First-principles data

Compound, Method, r(Rh···O) of the scissile bond in the transition structure [Å], "abs(ν_imag) at the TS, rigid slab [cm^-1]", Bader charge on the adsorbate in the transition state (net) [e], E_ZPE(TS) − E_ZPE(IS) [eV]
RhO2(ads) → RhO(ads) + O(ads) on the Rh(100) surface, rev-vdW-DF2, 3.11, 67, -1.20, -0.03